Computed values

| crystal | space group | functional | mass that the first step gives off as H2 [%] |
|---|---|---|---|
| LiGaH₄ | Cmcm | r2SCAN meta-GGA | 4.10 |